* RbNp3O9 [Pm]: HSE06 calculated VBM–CBM gap 2.0 eV
* Sr2Ca2Sb2S [I4/mmm]: HSE06 calculated VBM–CBM gap 1.4 eV
* MgCo4O8 [R3m]: r2SCAN+U calculated VBM–CBM gap 1.3 eV
* CaCrO2Br [C2/m]: HSE06 calculated VBM–CBM gap 4.0 eV
* Mn2B3 [Cmcm]: r2SCAN calculated VBM–CBM gap 0.0 eV
* CuInSb2Se5 [Cmc21]: HSE06 calculated VBM–CBM gap 1.0 eV
* N2H3I3 [P21/m]: HSE06 calculated VBM–CBM gap 1.4 eV
* CoTiWO6 [P-31c]: r2SCAN+U calculated VBM–CBM gap 2.9 eV
* Zn2InAsO6 [C2/c]: HSE06 calculated VBM–CBM gap 3.2 eV
* orthorhombic zinc tin nitride [Pna21]: HSE06 calculated VBM–CBM gap 1.3 eV
* Ni2VS4 [Imma]: r2SCAN calculated VBM–CBM gap 0.0 eV
* K3HSe2O8 (tripotassium hydrogen diselenate) [C2/c]: HSE06 calculated VBM–CBM gap 5.9 eV